Calculated properties

When the reaction O-SiH3* + MeNH2 → O-SiH2(NHMe)* + H2 (co-reactant's ligand exchange; following O-H* + SiH3(NiPr2) → O-SiH3* + HNiPr2; the grafted Si is bonded to one O of the surface) on (101) surface of α-cristobalite SiO2 with 4.9 Q³ silanols per nm² (1.63 nm² supercell) is calculated with r²SCAN+rVV10, the TS imaginary frequency (lower bound) is 680 cm-1.